compound  case  method  remark  average distance between the defect P atom and 4 neighboring P atoms (64-site supercell, single k-point) [angstrom]
ZB InP  Cd_In-P_In associate, charge +1, Cs symmetry  PBEsol at r2SCAN's lattice  further local modes may be missing  2.268